{"compound": "ZrTe₂", "space_group": "P-3m1, trigonal", "method": "DFT (LDA)", "V/N [A^3/atom]": 28}
{"compound": "BiSbTe₃", "space_group": "R3m, rhombohedral", "system": "+2.25% shear, axes [11-20] and [1-100]", "method": "PBE+D3(BJ)", "strain energy [meV per atom]": 1.560, "τ [GPa]": 0.670}
{"compound": "HfS3", "system": "sheet", "method": "DFT-PBEsol", "E_vac − E_CBM [eV]": 4.9}
{"compound": "cubic BaSnO₃", "method": "DFT-PBEsol", "density ρ [g/cm^3]": 7.154, "⟨dNN⟩ [Å]": 2.237, "lattice parameter a [Å]": 4.132, "average of the 6 shortest interatomic distances from the Sn site [Å]": 2.066, "experiment": "density = 7.24 g/cm³, a = 4.12 Å (perovskite)"}
{"compound": "IrRhNiAl₃", "space_group": "P3m1, trigonal", "method": "SevenNet-0 (machine-learned potential)", "shear modulus (VRH average) [GPa]": 24.33, "aggregate Young's modulus Y (VRH) [GPa]": 70.00, "second-order elastic constant C11 [GPa]": 253.4, "second-order elastic constant C12 [GPa]": 169.7, "second-order elastic constant C13 [GPa]": 154.8, "second-order elastic constant C33 [GPa]": 248.1}
{"compound": "CrNbS₂Se₂", "space_group": "P2/m, monoclinic", "system": "uniaxial [010] strain of +1.2%", "method": "rev-vdW-DF2", "magnetic moment [Bohr magnetons per atom]": 0.4}
{"compound": "In₃Al₂GaSe₄Te₂", "system": "isolated sheet, +3% uniaxial strain along the shortest lattice vector, other dimensions fixed", "method": "DFT-PBEsol", "ionisation energy [eV]": 5.7}
{"compound": "Pt8Ge3Si5", "space_group": "Pm", "method": "PET-MAD-S 1.6 (machine-learned potential)", "ΔHf [eV atom⁻¹]": -0.6}